Simulation summary

## WTi₃O₈ (Immm, no. 71), (001) plane strained biaxially by +2.4%
HSE06 results
net magnetization: 0.17 μB/atom

## MgBe₄SSe₄ (R3m, no. 160), (10-10) plane strained biaxially by +2%
r²SCAN results
average volume per atom: 18.8 Å³ per atom

## ordered Mg₀.₅Zn₀.₅MoO₄ (P2, no. 3), +2.25% shear, axes [010] and [001]
r²SCAN results
remark: doubtful
hole effective mass (harmonic mean over directions): 2.396 m_e

## aluminum diboride (P6/mmm, no. 191), +1% uniaxial deformation along [11-20]
HSE12s results
average volume per atom: 8.5 Å³ per atom

## HfMnCoPt (Pmmm, no. 47), (001) plane strained biaxially by +1%
GGA-PBEsol results
net magnetization: 0.95 μB/atom

## Cd₂Hg₄S₃Se₃ (Cm, no. 8), (100) plane strained biaxially by -0.8%
N12 results
energy relative to the unstrained structure: 0.608 meV per atom
mean biaxial stress (tension positive): -0.373 GPa

## SnPbAs2 (R3m), on the lattice of SnSbAs2
HISS results
D(E) averaged from about 0.2 eV below to about 0.2 eV above EF: 0.394 states/eV per atom
average vF: 7.682 10⁵ m/s

## Rb2LaInO4 (P2/m)
HSE06 results
CBM effective mass: 0.33 m_e

## La₆FeCoC₈ (P-1, no. 2)
r²SCAN results
theoretical electronic band gap: 0.00 eV

## Sr₂AuAl (Amm2, no. 38)
MACE-MPA-0 (machine-learned potential) results
average volume per atom: 31.9 Å³ per atom

## IrGa₄Al (I4/mcm, no. 140)
GGA-PBEsol results
remark: without LO-TO splitting
highest-frequency Γ mode without LO–TO splitting: 449 cm⁻¹

## Co₃GaAl₂ (I4/mmm, no. 139), I4/mmm ordering, 56% unlike pairs
N12 results
enthalpy of formation: -0.66 eV/atom

## NiAg4Al5 (P3m1), -2% biaxial strain in the (0001) plane
v2-sregTM results
D(E) averaged from about 0.2 eV below to about 0.2 eV above EF: 0.368 states/eV per atom

## TaRu5Si4 (P4/mmm)
MACE-MPA-0 (machine-learned potential) results
bulk modulus: 284 GPa

## CaCdNb4O12 (C2/m), -1.5% uniaxial strain along [010], other dimensions held
HSE06 results
theoretical minimum vertical band gap: 4.919 eV
energy relative to the unstrained structure: 2.885 meV per atom
axial stress under uniaxial loading (tensile positive): -4.315 GPa

## Rb₂MoOCl₅ (I4mm, no. 107)
MACE-MPA-0 (machine-learned potential) results
remark: doubtful: it relaxed to a cell whose proportions differ from the given one's by over 8%
average volume per atom: 28.7 Å³ per atom

## RbErS2 (P63/mmc)
HISS results
net magnetization: 0.75 μB/atom

## Ti₄CoAu (P4/mmm, no. 123)
SevenNet-0 (machine-learned potential) results
bulk modulus: 153 GPa

## ScMn₆Al₂Ge₄ (P-6m2, no. 187), AFM, alternating (10-11) planes
GGA-PBEsol results
D(E) averaged from about 0.4 eV below to about 0.4 eV above EF: 0.921 states/eV per atom
maximum local spin moment: 1.452 Bohr magnetons
energy difference ΔE with respect to the ferromagnetically initialised state: 47.59 meV per Mn atom

## SnPt₃S₈ (C2/m, no. 12), (100) plane strained biaxially by -2.4%
r2SCAN+rVV10 results
remark: doubtful
hole effective mass (harmonic mean over directions): 1.007 m_e

## ordered Si₀.₁₂₅Ge₀.₈₇₅ (P-4m2, no. 115), at p = 1.5 GPa
HSE06 results
theoretical minimum vertical band gap: 1.053 eV

## SrYAuSe3 (Cmcm)
HSE06 results
theoretical minimum vertical band gap: 2.042 eV

## MoPd₂ (Immm, no. 71)
r2SCAN+D3(BJ) results
D(E) averaged from about 0.2 eV below to about 0.2 eV above EF: 0.639 states/eV per atom
average vF: 4.884 10⁵ m/s

## ZrCuAl (Imma)
HISS results
D(E) averaged from about 0.2 eV below to about 0.2 eV above EF: 0.364 states/eV per atom
DOS spin polarization near EF: 1.01 %
VRH shear modulus G: 83.20 GPa
Hill Young's modulus EH: 203.9 GPa
maximum local spin moment: 0.847 Bohr magnetons
VRH Poisson's ratio: 0.226